Simulation summary

Task: estimate the PBEsol result for lithium rubidium sulfate (F-43m, cubic).
Answer: Hill shear modulus 14.34 GPa, E_VRH 38.58 GPa, stiffness matrix element C11 49.93 GPa, stiffness matrix element C12 37.39 GPa and stiffness matrix element C44 24.70 GPa

Q: What does MACE-MPA-0 (machine-learned potential) give for the Nb-Mn-Re compound Nb10MnRe (I4/mmm, tetragonal)?
A: The Hill shear modulus is 39.62 GPa, the E_VRH is 111.5 GPa, the frequency of the highest optical mode at Γ in the computed cell is 239.3 cm^-1, the formation energy referenced to the P4/mmm phases of Nb5Mn and Nb5Re is -2.234 meV atom⁻¹, the Poisson's ratio νH in the Hill approximation is 0.407 and the longitudinal sound velocity vl (polycrystalline) is 5.209 km/s.